Simulation summary

| Compound | System | Functional | Remark | Result |
|---|---|---|---|---|
| SiHI* ⟶ SiI* + H* at the Si-terminated (011) facet of PtSi (lattice constants b < a < c) | - | r²SCAN+rVV10//rev-vdW-DF2 | the same calculation in rev-vdW-DF2 missed its lab check | Ea from the adsorbed reactant 0.39 eV |
| the reaction SiClF3* → SiClF2* + F* on Ni/Si-terminated NiSi(010) (axes b < a < c) | - | optB88-vdW//rev-vdW-DF2 | the same calculation in rev-vdW-DF2 missed its lab check | Ea from the adsorbed reactant 0.77 eV; energy of the activated complex relative to the reactant in the gas phase 0.43 eV |
| splitting of chemisorbed SiFI2 into adsorbed SiFI and an iodine adatom on Si-terminated C54-type TiSi2(111) | - | RPBE//rev-vdW-DF2 | - | Ea from the adsorbed reactant 0.05 eV |
| surface reaction CH2C(CH)O_ads → CHCO_ads + CH2_ads over Cu(111) | - | r²SCAN+rVV10//rev-vdW-DF2 | the same calculation in rev-vdW-DF2 missed its lab check | Ea from the adsorbed reactant 1.09 eV |
| step Al(CH3CH(CH2)CH3)L* → AlL* + CH3CH(CH2)CH3* (L = N,N'-dimethylacetamidinate) on Al/Rh-terminated RhAl(110) | Me-amd: N,N'-dimethylacetamidinate | optB88-vdW//rev-vdW-DF2 | the same calculation in rev-vdW-DF2 missed its lab check | Ea from the adsorbed reactant 0.70 eV |
| the reaction SiClOH* → SiOH* + Cl* on Si-terminated hexagonal MoSi2(10-11) | - | r²SCAN+rVV10//rev-vdW-DF2 | the same calculation in rev-vdW-DF2 missed its lab check | Ea from the adsorbed reactant 0.50 eV |
| bond scission of adsorbed CHCHCHC that gives CCHCHC* and H* on tungsten (110) | - | rev-vdW-DF2 | this method missed its lab check | Ea from the adsorbed reactant 0.63 eV |
| bond scission of adsorbed CH2CHC that gives CHCHC* and H* on ruthenium (10-15) | - | optB88-vdW//rev-vdW-DF2 | the same calculation in rev-vdW-DF2 missed its lab check | Ea from the adsorbed reactant 0.36 eV |
| reaction RhCp(CO)2* → Rh(cyclo[CCHCHCHCH])(CO)2* + H* on Rh(111) precovered with 5.1 H per nm² | 1.57 nm² of surface per periodic cell | rev-vdW-DF2 | this method missed its lab check on clean surfaces' barriers | Ea from the adsorbed reactant 0.60 eV; energy of the activated complex relative to the reactant in the gas phase -2.53 eV; ETS(covered) − ETS(clean), both relative to the gas phase 0.11 eV |
| SiHF(a) → SiF(a) + H(a) on the Si-terminated (111) face of CoSi2 | - | rev-vdW-DF2 | this method missed its lab check | Ea from the adsorbed reactant 0.96 eV |
| the reaction Ru(CO)3* → Ru(CO)2* + CO* on Ru/Si-terminated CsCl-type RuSi(110) | - | rev-vdW-DF2 | this method missed its lab check | Ea from the adsorbed reactant 0.63 eV |
| bond scission of adsorbed CH2NH2 that gives CH2NH* and H* on molybdenum (110) | - | RPBE//rev-vdW-DF2 | - | Ea from the adsorbed reactant 0.97 eV |
| dissociation of adsorbed (CH3)3CNH2 into adsorbed CH3C(CH2)(CH3)NH2 and H on F-precovered Ir(111) (11.6 F atoms per nm²) | 1.03 nm² of surface per periodic cell | optB88-vdW//rev-vdW-DF2 | the same calculation in rev-vdW-DF2 missed its lab check on clean surfaces' barriers | Ea from the adsorbed reactant 0.55 eV; ETS(covered) − ETS(clean), both relative to the gas phase -2.12 eV |
| H atom transfer from adsorbed Cu(C2H5) to the Al-terminated θ-CuAl2(001) surface, leaving Cu(C2H4)* | - | RPBE//rev-vdW-DF2 | the barrier may be too low, as DFT didn't follow the whole path | Ea from the adsorbed reactant 0.97 eV |
| CO2(a) → CO(a) + O(a) on the Al-terminated (100) face of RuAl | - | r²SCAN+rVV10//rev-vdW-DF2 | the same calculation in rev-vdW-DF2 missed its lab check | Ea from the adsorbed reactant 1.18 eV; energy of the activated complex relative to the reactant in the gas phase -0.60 eV |
| CH2_ads → CH_ads + H_ads on silicon-terminated tetragonal WSi2(112) | - | RPBE//rev-vdW-DF2 | the surface itself rearranges | Ea from the adsorbed reactant 0.82 eV |